DFT results

| formula | symmetry | case | theory | energy difference ΔE with respect to the unstrained lattice [meV/atom] | average of the two in-plane principal stresses (tension taken as positive) [GPa] |
|---|---|---|---|---|---|
| FeNi2O4 | Fd-3m | -2.25% biaxial strain in the (001) plane | SevenNet-0 (machine-learned potential) | 4.249 | -3.007 |